Calculated properties

| Crystal | System | Functional | Remark | ⁷¹Ga C_Q [MHz] |
|---|---|---|---|---|
| amorphous In-Ga oxide (In:Ga = 1:1) | Ga atom (bonded to 6 O; 3.72 Å from the defect) at an O vacancy with one H 3.3 Å away (charge -1; as H on metal; the missing O was bonded to 1 In and 2 Ga; the metals nearest to the vacant site are In at 1.5 Å, Ga at 1.7 Å, Ga at 2.7 Å, Ga at 3.5 Å and In at 3.7 Å) | LAK on r2SCAN geometries | such values missed their lab check; a learned potential made the glass; metals trap two of the electrons, and in HSE06 such forms are almost never as stable as charge +1 | -17.5 |
| amorphous Ga-Zn oxide (Ga:Zn = 2:1) | Ga atom (bonded to 5 O; to 4 O without the defect; 2.42 Å from the defect) at interstitial H (charge -1; as a hydroxyl; nearest metals Ga at 2.4 Å, Ga at 2.5 Å, Ga at 2.6 Å, Ga at 2.8 Å and Zn at 3.0 Å) | HSE06 on r2SCAN geometries | such values missed their lab check; a learned potential made the glass; metals trap two of the electrons; includes a lasting rearrangement of the glass | 15.8 |